Calculated properties

PBEsol+DMFT gives Al3Ni2 [I4/mmm] a largest lasting moment of a d shell in the paramagnet of 0.019 μB, a largest instantaneous moment of a d shell of 0.927 μB and a mass enhancement of the quasiparticles of 1.101. r2SCAN gives Al2PtRu2Ti [Cmmm] an energy of formation of -0.96 eV/atom. BEEF-vdW gives Ta2AgGa5 [P4/mmm] (on the lattice of Ta2AgAl5) a density of states within about 0.2 eV of the Fermi level of 0.480 states/eV per atom. DD-RSH-CAM gives Sr3W2O9 [R-3m] (on the lattice of Ba3W2O9) a calculated band gap of 5.22 eV. HSE06 predicts that Al3Cu2Ta [P4/mmm] (remark: doubtful: it includes the strain energy of another functional's geometry) has an energy of formation of -0.20 eV/atom. HSE12+SOC predicts that C2NTaTi2 [P3m1] has a calculated band gap of 0.00 eV. As measured, unstrained CaMoO4 (powellite, tetragonal, I41/a) has a refractive index of 1.974 (at 589 nm). HSE06+BSE predicts that scheelite-type calcium molybdenum oxide [I41/a] (+1.5% uniaxial strain along [110]) has a binding energy of the lowest direct exciton of 1.419 eV, an energy of the lowest bright exciton of 3.956 eV and a refractive index at 589 nm with excitons of 2.075. PET-MAD-S 1.6 (machine-learned potential) predicts that CaLuS2 [P4/mmm] has an energy of formation of -2.24 eV/atom.